Computed values

Crystal  Space group  Case  Functional  Remark  Work function Φ [eV]
Sc3SiN  -  thin film exposing the (100) face, thickness ≈ 9 Å, indices referred to the ordered cell, In substituted for the outermost Sc  MS0  -  3.88
PtNiAl2  Fm-3m  (110)-oriented surface, 6.3 Å thick  HSE06  doubtful  4.86
MgRh2Si  Cmcm  (001)-oriented surface, 14.0 Å thick  WC  -  4.09
MnPt2Cu6  C2/m  (100)-oriented surface, 10.5 Å thick  r2SCAN  not the ground state  4.28
Ba8Ca  I4/mmm  (101)-oriented surface, 11.2 Å thick  MS-B86bl  -  2.06
Ca3Ag2  P4/mbm  (101)-oriented surface, 11.4 Å thick  MS0  -  2.94
ZrIr2Si  Cmcm  (001)-oriented surface, 3.4 Å thick  HSE06  -  3.96
YHfN2  R-3m  (11-20)-oriented surface, 9.8 Å thick  r2SCAN  -  2.83
TaMo2C  P63/mmc  (11-20) surface, 7.5 Å film  HSE06  -  3.82
Hf6AgSb2  P-62m  (10-10)-oriented surface, 20.0 Å thick  PBEsol  -  4.06
La8PdSn2  -  thin film exposing the (001) face, thickness ≈ 13 Å, indices referred to the ordered cell, Sc substituted for the outermost La  PBEsol  -  3.35
LuAg4  I4/m  (110)-oriented surface, 9.4 Å thick  BEEF-vdW  -  4.41
Y2HfGa2  P4/mbm  (100)-oriented surface, 18.2 Å thick  r²SCAN+SOC  -  3.17
CdCoOS  -  thin film exposing the (100) face, roughly 11 angstroms thick, using the ordered phase's crystallographic axes  HSE06  -  4.40
Nb3Ge2  P4/mbm  (100)-oriented surface, 6.8 Å thick  HSE06  -  4.21
Th2Pd2In  P4/mbm  (100) surface, 7.8 Å film  r2SCAN  -  3.21
Ir3Sn4  -  thin film exposing the (10-11) face, film thickness ~7 Å  PBEsol  -  4.39
lanthanum dibromide  -  Se substituting for Br (Se_Br) in a sheet, substitution level 1/24  SCAN+rVV10  doubtful: the cells may differ in a second way, such as a distortion that only some of them made, so their differences needn't come from the stated change  4.07
NbRu3Ni2Al4  Amm2  (010)-oriented surface, 4.2 Å thick  HSE06  -  4.77
Hf2NiZnN  P4/nmm  (100)-oriented surface, 6.8 Å thick  HSE06  -  3.68
LaRhNiGa2  P4/nmm  (100)-oriented surface, 8.5 Å thick  BEEF-vdW  -  3.99
Ti4CSb2  -  (001) film, about 14 Å thick (on the ordered crystal's own axes), with Sc for the outermost Ti  PBEsol  -  3.26
Ti2NiAu  P4mm  (110)-oriented surface, 8.9 Å thick  BEEF-vdW  -  4.54
FePt2Ni  I-4m2  (100)-oriented surface, 3.7 Å thick  HSE06  doubtful  4.77
Sc6Al2O  Fm-3m  (111)-oriented surface, 20.2 Å thick  HSE06  -  3.88
Sb2STe2  -  As substituting for Te (As_Te) (site 1 of 4) in a sheet, substitution level 1/8  HLE16  doubtful  6.91
CaMn4Ge6  I-42m  (001)-oriented surface, 13.1 Å thick  vdW-DF-C09  -  4.93
Pd5SnTe2  -  neutral Pd-site vacancy (V_Pd) (10-fold site) in a sheet, periodic cell with 32 atoms  SOGGA  doubtful  4.46
NiNb2S6  C2/m  sheet, 2 layers  LDA  -  5.75
Y3Sc2  C2/c  (001)-oriented surface, 4.1 Å thick  PBEsol  -  3.16
HfRhAs  Pnma  (010)-oriented surface, 7.8 Å thick  r2SCAN  -  4.33
Au2In3  P6_3/mmc  (0001)-oriented surface, 19.9 Å thick  WC  -  3.85